formula & space group & case & functional & remark & result \\
\hline
NaAlGe & P4/nmm & (100) surface, 6.3 Å film & DFT (PBE) & - & ⟨dNN⟩ 2.764 Å; film thickness (nucleus to nucleus) 4.580 Å; minimum distance between any two atoms 2.517 Å \\
Cd5Se2Te3(100) surface & I-4m2 & 6.7 Å film & DFT (PBEsol) & - & ⟨dNN⟩ 2.671 Å; film thickness (nucleus to nucleus) 5.012 Å; minimum distance between any two atoms 2.598 Å \\
MoWSi4(010) surface & P21/m & 4.6 Å film & DFT (PBE) & - & ⟨dNN⟩ 2.540 Å; film thickness (nucleus to nucleus) 2.681 Å; minimum distance between any two atoms 2.509 Å \\
GePb2 & I-4m2 & (100) surface, 7.0 Å film & DFT (PBE) & - & ⟨dNN⟩ 2.815 Å; film thickness (nucleus to nucleus) 5.458 Å; minimum distance between any two atoms 2.736 Å \\
MoWGe2Si2(100) surface & C2/m & 4.0 Å film & DFT (PBE) & - & ⟨dNN⟩ 2.546 Å; film thickness (nucleus to nucleus) 3.196 Å; minimum distance between any two atoms 2.522 Å \\
WP & - & (100) thin film, about 11 Å thick, with C for the outermost P & DFT-LDA & - & ⟨dNN⟩ 2.322 Å; distance between the outermost atomic planes 9.166 Å; first-neighbor distance from a substitutional site to the film's host atoms 2.140 Å \\
HfTi4N5 & Immm & (001) surface, 22.7 Å film & DFT (PBEsol) & - & ⟨dNN⟩ 2.079 Å; film thickness (nucleus to nucleus) 21.12 Å; minimum distance between any two atoms 1.986 Å \\
SnTi3(111) surface & Pm-3m & 9.6 Å film & DFT (PBE) & - & ⟨dNN⟩ 2.812 Å; film thickness (nucleus to nucleus) 7.795 Å; minimum distance between any two atoms 2.776 Å \\
Ge5Si2C(11-20) surface & P3m1 & 3.8 Å film & DFT (PBEsol) & - & ⟨dNN⟩ 2.193 Å; film thickness (nucleus to nucleus) 2.721 Å; minimum distance between any two atoms 1.831 Å \\
TiMnSe3 & R3m & 2D sheet, 1 layer & rev-vdW-DF2 & not the ground state & ⟨dNN⟩ 2.535 Å; distance between the outermost atomic planes 6.332 Å; a 3.586 Å \\
ZnNaSb(100) surface & P4/nmm & 6.6 Å film & r2SCAN meta-GGA & - & ⟨dNN⟩ 2.814 Å; film thickness (nucleus to nucleus) 4.908 Å; minimum distance between any two atoms 2.594 Å \\
TlI & - & (110) film, about 15 Å thick, with Rb for the outermost Tl & DFT (PBEsol) & - & ⟨dNN⟩ 3.577 Å; distance between the outermost atomic planes 11.96 Å; first-neighbor distance from a substitutional site to the film's host atoms 3.584 Å \\